[PBEsol] Au4Li3 [Immm]: volume = 15.2 Å³ per atom
[r2SCAN+rVV10] Ni2Pd4AgBi [P4/mmm]: volume = 15.1 Å³ per atom
[MACE-MPA-0 (machine-learned potential)] Ir2CoPt [R3m]: volume = 14.1 Å³ per atom
[r2SCAN] Ta4SiSe8 [F-43m], As substituting for Si, 1 in 4: substitution energy = 0.04 eV
[r2SCAN] Pb5S2SeTe2 [C2], Bi substituting for S (site 1 of 2), 1 in 6: substitution energy = 2.18 eV
[HSE06] Nb4O5 [P4_2/nmc], (001) face, 7.2 Å film: density of states within about 0.2 eV of the Fermi level = 0.124 states/eV per atom
[vdW-DF2] FrScSe2 [P6_3/mmc], (11-20) face, 10.0 Å film (remark: doubtful: it includes the strain energy of another functional's geometry): surface energy = 0.32 J/m²
[PBEsol] CdPb2Sn3Te5Se [P1]: volume = 30.2 Å³ per atom
[r2SCAN+D3(BJ)+SOC] Sc3Zn2Ga [P4/mmm], neutral H in an interstitial position, 24-atom cell: density of states within about 0.4 eV of the Fermi level = 0.588 states/eV per atom
[r2SCAN] Mn3Sn2 [R-3m] (remark: not the ground state; doubtful): elastic constant C44 = 46.17 GPa, Poisson's ratio (Hill average) = 0.196, longitudinal speed of sound in a polycrystal = 3.995 km/s, transverse speed of sound in a polycrystal = 2.457 km/s, elastic Debye temperature = 302.0 K
[PBEsol] CrZn4, slab model of the (110) surface, about 13 Å thick ({210} on the underlying cubic axes), with Cu for the outermost Zn: mean distance to the nearest neighbour = 2.547 Å, height between the outermost atoms = 11.14 Å, distance from a replaced site to the nearest atom of the rest of the film = 2.415 Å
[mBEEF] SrAgBiSe3 [P2_1/m], Sn substituting for Bi, 1 in 4: net spin moment of the cell = 0.993 μB, largest spin moment on one atom = 0.225 μB